Simulation summary

hybrid DFT (HSE06) gives a neutral O monovacancy (2-fold site) in monoclinic TiPbO3 (P21/m) (30-atom supercell) a largest atomic shift in the host crystal of 0.327 angstrom.
hybrid DFT (HSE06) gives the neutral O self-interstitial in monoclinic Zn2Rb2OS2 (C2/m) (28-atom supercell) a largest atomic shift in the host crystal of 0.454 angstrom.
DFT (r2SCAN) predicts that a neutral N interstitial defect in calcite-type TiBO3 (40-atom supercell) has a largest atomic shift in the host crystal of 2.081 angstrom.
DFT (r2SCAN) predicts that the neutral Ge self-interstitial in rhombohedral Mn4GeS8 (R-3m) (26-atom supercell) has a largest atomic shift in the host crystal of 0.085 angstrom.
DFT (r2SCAN) gives a neutral O interstitial in Ag3BrI2 (Cm) (30-atom cell) a largest atomic shift in the host crystal of 2.110 angstrom.
DFT-PBEsol predicts that the neutral As self-interstitial in orthorhombic GaBa2AsP (Pmmn) (30-atom supercell) has a largest atomic shift in the host crystal of 0.123 angstrom.
DFT (r2SCAN) gives the neutral Zr self-interstitial in hexagonal GaZr4GeC2 (P-6m2) (32-atom supercell) a largest atomic shift in the host crystal of 1.831 angstrom.
DFT (r2SCAN) predicts that a neutral Li interstitial defect in trigonal ZrSiC2 (P3m1) (36-atom supercell) has a largest atomic shift in the host crystal of 0.126 angstrom.
hybrid DFT (HSE06) gives the neutral Mg self-interstitial in rhombohedral Zn4Cd2MgTe7 (R3m) (42-atom supercell) a largest atomic shift in the host crystal of 2.756 angstrom.
DFT (r2SCAN) predicts that a neutral B interstitial defect in orthorhombic PtRh2Zr5 (Fmmm) (32-atom supercell) has a largest atomic shift in the host crystal of 0.250 angstrom.
DFT (r2SCAN) gives a neutral H interstitial defect in tetragonal Rh2BaB2 (I4/mmm) (25-atom supercell) a largest atomic shift in the host crystal of 0.184 angstrom.
DFT (r2SCAN) gives the neutral Ca self-interstitial in tetragonal Ga3AgPt4Ca2 (P-4m2) (40-atom supercell) a largest atomic shift in the host crystal of 2.304 angstrom.
DFT (r2SCAN) predicts that a neutral He interstitial in Pd4CuGaAs (P4/mmm) (28-atom cell) has a largest atomic shift in the host crystal of 0.056 angstrom.
DFT (r2SCAN) predicts that a neutral N interstitial defect in tetragonal ZnCuTi6 (P4/mmm) (32-atom supercell) has a largest atomic shift in the host crystal of 0.083 angstrom.
DFT (r2SCAN) gives a neutral Se monovacancy (site 4 of 4) in tetragonal Pb7SSe4Te2 (I4mm) (28-atom supercell) a largest atomic shift in the host crystal of 0.747 angstrom.
DFT (r2SCAN) predicts that a neutral F interstitial defect in trigonal PbMnTeO6 (P312) (27-atom supercell) (remark: not the ground state) has a largest atomic shift in the host crystal of 0.497 angstrom.
DFT (r2SCAN) predicts that the neutral C self-interstitial in monoclinic WTa7C4 (Pm) (24-atom supercell) has a largest atomic shift in the host crystal of 0.124 angstrom.
DFT (r2SCAN) predicts that a neutral F interstitial defect in orthorhombic AlInPAs (I212121) (32-atom supercell) has a largest atomic shift in the host crystal of 0.453 angstrom.
DFT-PBEsol gives a neutral F interstitial defect in trigonal CoIrAcO6 (P312) (27-atom supercell) a largest atomic shift in the host crystal of 0.695 angstrom.
DFT (r2SCAN) gives the neutral Sn self-interstitial in orthorhombic SnCd2O4 (Pbam) (28-atom supercell) a largest atomic shift in the host crystal of 2.193 angstrom.
DFT (r2SCAN) predicts that a neutral O monovacancy (site 2 of 2) in rhombohedral RuSr3O6 (R-3) (40-atom supercell) has a largest atomic shift in the host crystal of 0.208 angstrom.
DFT (r2SCAN) predicts that the neutral Ag self-interstitial in monoclinic AgBO2 (C2/m) (32-atom supercell) has a largest atomic shift in the host crystal of 1.332 angstrom.
DFT (r2SCAN) gives a neutral Li interstitial defect in rhombohedral WRaF6 (R-3m) (24-atom supercell) a largest atomic shift in the host crystal of 0.440 angstrom.
DFT (r2SCAN) predicts that the neutral Ge self-interstitial in rhombohedral SnGe (R3m) (32-atom supercell) has a largest atomic shift in the host crystal of 2.042 angstrom.
DFT (r2SCAN) predicts that the neutral Ga self-interstitial in triclinic GaTi (P-1) (32-atom supercell) has a largest atomic shift in the host crystal of 0.346 angstrom.
hybrid DFT (HSE06) gives a neutral O interstitial in Mg2Zn3S5 (I-4m2) (50-atom cell) a largest atomic shift in the host crystal of 0.576 angstrom.
DFT (r2SCAN) predicts that the neutral N self-interstitial in rhombohedral TiHf6N7 (R-3) (28-atom supercell) has a largest atomic shift in the host crystal of 0.607 angstrom.
DFT (r2SCAN) gives a neutral H interstitial in W3B (Cmcm) (24-atom cell) a largest atomic shift in the host crystal of 0.072 angstrom.
DFT (r2SCAN) gives the neutral Si self-interstitial in triclinic SnGeSi8 (P1) (30-atom supercell) a largest atomic shift in the host crystal of 0.330 angstrom.
DFT (r2SCAN) predicts that the neutral Si self-interstitial in orthorhombic Si13C (Imm2) (28-atom supercell) has a largest atomic shift in the host crystal of 1.046 angstrom.
DFT (r2SCAN) gives the neutral Rh self-interstitial in orthorhombic AuRh2Ba5 (Fmmm) (32-atom supercell) a largest atomic shift in the host crystal of 0.569 angstrom.
DFT (r2SCAN) gives a neutral C interstitial in TiCrIr6 (P-6m2) (24-atom cell) a largest atomic shift in the host crystal of 0.190 angstrom.